Computed values

crystal, space group, method, result
MgH2F6, C2/c, r²SCAN, field gradient Vzz (Mg) -0.51 ×10²¹ V/m²; field gradient's asymmetry (Mg) 0.07; quadrupole coupling size (Mg) 2.48 MHz; highest NQR line (Mg) 0.743 MHz; field gradient Vzz (H) 1.70 ×10²¹ V/m²; field gradient's asymmetry (H) 0.04
Sc3IrGe3, Cmcm, r²SCAN, interband ε2 (0.5 eV) 51; interband ε2 (0.75 eV) 28; interband ε2 (1 eV) 22; interband ε2 (1.25 eV) 26; interband ε2 (1.5 eV) 22; interband ε2 (2 eV) 15